Simulation summary

[HSE06-D3//r²SCAN+rVV10] Mo(CO)6 adsorbed on bare α-quartz SiO2(0001), closed by siloxane bridges, coverage 0.70 per nm², intact (remark: not checked against measurements): adsorption energy (negative if bound) = -0.49 eV